- amorphous GaZnO_x (Ga/Zn = 1/1), Ga atom (neighbours O at 1.85, 1.89 and 1.93 Å; H at 2.03 Å; nearest metal Zn at 2.95 Å; 1.92 Å from the defect) with the most spin in its sphere at an O vacancy holding one H (charge 0; as H on metal; the missing O was bonded to 3 Ga; nearest metals Ga at 1.9 Å, Ga at 2.0 Å, Ga at 2.4 Å, Zn at 2.9 Å and Zn at 3.4 Å): HSE06 on r²SCAN geometries (remark: not checked against measurements; a learned potential made the glass; it may ionize in a larger cell; this method's Ga and In couplings were 30 to 70% too small in two measured radicals; the isotropic part lacks core polarization; this form is never the stable one in HSE06) a_iso for ⁶⁹Ga 3526 MHz, ⁶⁹Ga hyperfine tensor eigenvalue closest to zero 3466 MHz, ⁶⁹Ga hyperfine coupling A_yy (intermediate-magnitude principal value) 3467 MHz, ⁶⁹Ga hyperfine principal value (largest in magnitude) 3646 MHz
- OH-covered a-Ta2O5 with 4.7 OH nm⁻², reaction O-H* + O-AlMe2* → (O)2AlMe* + CH4 (later ligand exchange; following O-H* + AlMe3 → O-AlMe2* + CH4; the grafted Al is bonded to one O and one OH of the surface), 1.27 nm² cell: transition-state theory on ωB97M-V//r²SCAN+rVV10 (remark: r2SCAN+rVV10 missed its lab check on barriers; one patch of a glass that a learned potential made) log10 of the rate constant in s⁻¹ at 100 °C -2.4, log10 of the rate constant in s⁻¹ at 200 °C 0.7, log10 of the rate constant in s⁻¹ at 300 °C 2.7, log10 of the rate constant in s⁻¹ at 400 °C 4.1
- a single Ta adatom at a close-packed step of Rh(100): transition-state theory on RPBE with PBEsol's prefactor (remark: the same calculation in r2SCAN+rVV10 missed its lab check on barriers) jump rate per path over the step edge to the lower terrace at 25 °C 2.4e-20 s⁻¹, jump rate per path over the step edge to the lower terrace at 100 °C 6.3e-14 s⁻¹, jump rate per path over the step edge to the lower terrace at 250 °C 1.3e-06 s⁻¹, jump rate per path over the step edge to the lower terrace at 400 °C 0.014 s⁻¹
- TaN (#189), I bound to the Ta vacancy, the lowest of the inequivalent Ta sites, I next to 3 N and 1 Ta, including the vacancy's formation, I taken from I2 gas, removed Ta referred to the pure element: RPBE on rescaled r²SCAN geometries (remark: not checked against measurements) heat of solution without zero-point correction 7.90 eV, solution energy E_sol with r²SCAN ZPE 7.92 eV